DFT results

compound, symmetry, system, method, remark, result
Rb2Al2As2O, C2/m, -, HSE06, -, computed smallest direct gap 2.624 eV; median energy of the optical transitions 5.847 eV
Al₂In₃N₄As, Imm2, +1.6% biaxial strain in the (001) plane, PET-MAD-S 1.6 (machine-learned potential), -, volume 15.5 Å³/atom
CrTi₃HfC₅, R3m, -0.75% biaxial strain in the (0001) plane, PET-OMat-S (machine-learned potential), -, volume 10.2 Å³/atom
Zr₄Se₃S, C2, -, GFN1-xTB (tight binding), -, volume 21.5 Å³/atom
InCdAg₃Au₄, P1, -, PBEsol, -, volume 17.5 Å³/atom
C6H10S2, P21/c, -, LDA, -, hole mass (harmonic mean over directions) 1.450 m_e
GaAlAu₂Ti₂, P4̄m2, -, r2SCAN+rVV10, -, computed smallest direct gap 0.815 eV
Fe₄Ge, I4/m, spins 120° spiral, r2SCAN, doubtful, energy relative to the parallel start 430.7 meV per Fe atom